First-principles data

tetragonal KSrZrNbO6 [No. 129], +2.25% equibiaxial strain in (001) / DFT (PBEsol) (remark: doubtful: two programs disagree under PBEsol) / strain energy Es: 15.81 meV per atom